Computed values

Within DFT-PBEsol, AuIn2Pd8 (Immm, #71) (remark: without LO-TO splitting) is found to have a highest zone-center phonon frequency of 214 cm⁻¹.